{"formula": "IrNi₃Se₈", "sg": "P3̄m1, trigonal", "xc": "r2SCAN+rVV10", "DOS(E_F) (with SOC) [per eV per atom]": 0.35}
{"formula": "Sr2Pd4CuSb3", "sg": "P-4m2", "xc": "r²SCAN", "electric field gradient V_zz at Sr [×10²¹ V/m²]": 0.28, "asymmetry parameter of the electric field gradient at Sr": 0.46, "unsigned quadrupole coupling constant (QCC) of Sr [MHz]": 2.03, "highest Sr NQR frequency [MHz]": 0.332, "electric field gradient V_zz at Cu [×10²¹ V/m²]": 2.89, "asymmetry parameter of the electric field gradient at Cu": 0.00}